First-principles data

We ran LAK on Ba3SrCa2O6 (space group No. 189) and found that its calculated bandgap energy is 3.22 eV.

We ran HSE06 on Rb2K2HgP2 (space group No. 166) and found that its calculated maximum bandgap in the neighbourhood of the Fermi energy is 1.506 eV and its calculated E_gap (HOMO-LUMO) is 1.506 eV.

When copper-site gallium in L12 Au3Cu (12.5% Ga doping) is calculated with HISS, the density of electronic states g(E) within roughly 0.4 eV on either side of the Fermi level is 0.238 states/eV per atom.

We ran BEEF-vdW on radium-site cesium in Ra2SrPtO6 (space group No. 225) (1/8 substitution) and found that its density of electronic states g(E) within roughly 0.4 eV on either side of the Fermi level is 0.744 states/eV per atom.